Simulation summary

ordered Hf<sub>0.5</sub>Zr<sub>0.5</sub>O<sub>2</sub> in Cmmm, point defect In<sub>Hf</sub> by DD-RSH-CAM (remark: this charge state isn't settled) → displacement of the In atom from the lattice site (charge +1) 0.21 Å